DFT results

[HSE06 on r2SCAN geometries] amorphous InGaZnO_x (In/Ga/Zn molar ratio 3/2/1), O atom (bonded to 2 In and 2 Ga; 3.44 Å from the defect) at an O vacancy (charge 0; the missing O was bonded to 2 In, 1 Ga and 1 Zn; nearest metals Zn at 1.5 Å, Ga at 1.7 Å, In at 2.2 Å, In at 2.7 Å and In at 3.2 Å) (remark: such values missed their lab check; a learned potential made the glass): ¹⁷O quadrupole coupling constant (C_Q) = 3.35 MHz
[LAK on r2SCAN geometries] amorphous In-Ga-Zn oxide (In:Ga:Zn = 4:1:1), O atom (bonded to 2 In and 2 Ga; 3.54 Å from the defect) at an O vacancy holding one H (charge -1; as H on metal; the missing O was bonded to 4 In; nearest metals In at 1.8 Å, In at 2.1 Å, In at 2.5 Å, In at 2.5 Å and Ga at 3.4 Å) (remark: such values missed their lab check; a learned potential made the glass; it may ionize in a larger cell; metals trap two of the electrons, and in HSE06 such forms are almost never as stable as charge +1): ¹⁷O quadrupole coupling constant (C_Q) = 4.33 MHz